Simulation summary

Crystal  Case  Functional  Remark  Result
(111) surface of silicon with one H atop every top-layer Si atom  etch step (*Si)GeH2F + HF(g) → *SiH + GeH2F2(g) (HF breaking the last Ge-Si back bond), A = 1.15 nm² per surface cell  r2SCAN+rVV10  this method missed its lab check on barriers  activation barrier (from the adsorbed state) 1.76 eV; transition-state energy (relative to the separated reactants) 1.34 eV; reverse barrier (from the adsorbed products) 1.68 eV
SiOCH model surface of methylated a-SiO₂ (2.8 Si-CH₃/nm², 1.4 OH/nm²)  reaction O-H* + TiCl4 → O-TiCl3* + HCl, slab cell with a surface area of 1.45 nm²  ωB97M-V//r2SCAN+rVV10  r2SCAN+rVV10 missed its lab check on barriers; one patch of a glass that a learned potential made; the slab may have a lower form  activation barrier (from the adsorbed state) 0.72 eV; transition-state energy (relative to the separated reactants) 0.10 eV
amorphous Al₂O₃ with 7.2×10¹⁴ OH/cm²  reaction C2H5S2* + H* → ethanedithiol at a full inhibitor layer of 1,2-ethanedithiol (bound by ethanedithiol + OH* → C2H5S2* + H2O; 2.7 per nm²), slab cell with a surface area of 1.11 nm²  HSE06-D3(BJ)//r2SCAN+rVV10  r2SCAN+rVV10 missed its lab check on layers' densities and losses; one patch of a glass that a learned potential made; the reference surface relaxed to a lower form; the slab has a lower form  activation barrier 0.41 eV; reaction energy (to the adsorbed products) 0.13 eV; reaction energy (to the separated products) 1.37 eV; desorption energy of the gaseous product 1.24 eV
amorphous HfO₂ with 6.7×10¹⁴ OH/cm²  reaction PH2(tBu) → C4H10P* + H* (by P-H scission, with the H going to the surface's O; PH2(tBu) = (tert-butyl)phosphine), slab cell with a surface area of 1.19 nm²  optB88-vdW//r2SCAN+rVV10  r2SCAN+rVV10 missed its lab check on barriers; one patch of a glass that a learned potential made; other bonds change too  activation barrier (from the adsorbed state) 1.18 eV; transition-state energy (relative to the separated reactants) 0.10 eV
H-covered Si(001)-(2×1) with rebonded SB step edges, apart from the reacting sites  reaction CH3* + H* → CH4(g) (recombinative desorption) at two neighbouring rebonded atoms at a step's foot (Ge-CH3 and Ge-H), lateral cell area of 4.73 nm²  HSE06-D3(BJ)//r2SCAN+rVV10 with a ωB97M-V cluster correction  r2SCAN+rVV10 missed its lab check on barriers; a state with two lone dangling bonds may have a lower, spin-polarized form  activation barrier 2.83 eV
amorphous InGaZnO4  reaction Zn-O + H2O → Zn-OH + H-O of one molecule with one Zn-O bond, at one 1.97 Å bond picked for a low transition state, with the attacked Zn bonded to 4 O, and the leaving O to 2 Zn and 2 In at angles of 84°, 113° and 166° to the bond  r2SCAN+rVV10  barely checked against measurements; a learned potential made the glass; other bonds change too; probably about 0.2 eV too low, to judge by coupled cluster on molecules; the search is unsure in glasses with a metal; includes the molecule's move from another atom, where it may react more easily; the attacked bond doesn't fully break  activation barrier (from the molecule's lowest state beside the bond) 0.29 eV
Ge(100)-(2×1), with one H on each dimer atom  reaction Ge-H* + Ge2H6 → Ge-GeH2(GeH3)* + H2, 1.28 nm² cell  ωB97M-V//r2SCAN+rVV10  r2SCAN+rVV10 missed its lab check on barriers; a lower path may exist  activation barrier (from the adsorbed state) 2.21 eV; transition-state energy (relative to the separated reactants) 1.70 eV
amorphous hydrogenated silicon nitride (SiN:H) with 20 atomic percent hydrogen (simulation cell Si₄₄N₆₂H₂₆)  reaction Si-N + NH3 → Si-NH2 + H-N of one molecule with one Si-N bond, for the bond that gave the lowest TS in the search  PBE0-D3(BJ) on r2SCAN+rVV10 geometries  barely checked against measurements; the glass is a bond-switching model; probably about 0.2 eV too low, to judge by coupled cluster on molecules  activation barrier (from the molecule's lowest state beside the bond) 0.64 eV
bare TiN(100)  reaction Ru(dmbd)(CO)3 → Ru(CO)3* + dmbd* (Ru(dmbd)(CO)3 = tricarbonyl(2,3-dimethylbutadiene)ruthenium) at a full inhibitor layer of acetic acid (bound by AcOH → C2H3O2* + ½ H2; 5.6 per nm²), 1.78 nm² cell  optB88-vdW//r2SCAN+rVV10  not checked against measurements; from a constrained structure, not a true saddle; its electronic state is in doubt  activation barrier (from the adsorbed state) 4.19 eV
clean GaP(110)  reaction PH3(g) → PH2* + H* (dissociative adsorption; PH2 goes to the Ga atom and H to the P atom) at two bonded surface atoms (bare Ga and bare P), 1.25 nm² cell  rev-vdW-DF2//r2SCAN+rVV10  r2SCAN+rVV10 missed its lab check on barriers  activation barrier (from the adsorbed state) 1.21 eV; transition-state energy (relative to the separated reactants) 0.44 eV; reverse barrier 1.20 eV
bare Mo(110) slab  reaction Mo(PhEt)2 → C16H19Mo* + H* (by C-H scission; Mo(PhEt)2 = bis(ethylbenzene)molybdenum) at a full inhibitor layer of pyridine (bound by pyridine → C5H4N* + ½ H2; 4.6 per nm²), less one molecule per cell,, slab cell with a surface area of 1.54 nm²  optB88-vdW//r2SCAN+rVV10  not checked against measurements; a spectator ligand has slipped on or left its metal  activation barrier (from the adsorbed state) 1.79 eV
amorphous Si₄₆N₃₂C₂₆H₂₈ (SiCN:H, [H] = 21 at.%)  reaction Si-N + NH3 → Si-NH2 + H-N of one molecule with one Si-N bond, at a representative 1.73 Å Si–N bond, attacked Si coordinated by 1 H, 2 N and 1 C, leaving N by 3 Si at 123° and 126° to the bond  r2SCAN on r2SCAN+rVV10 geometries  barely checked against measurements; the glass is a bond-switching model; other bonds change too; this glass's gap and easiest reactions may be those of defects; probably about 0.2 eV too low, to judge by coupled cluster on molecules; includes the molecule's move from another atom, where it may react more easily; the attacked bond doesn't fully break  activation barrier (from the molecule's lowest state beside the bond) 1.01 eV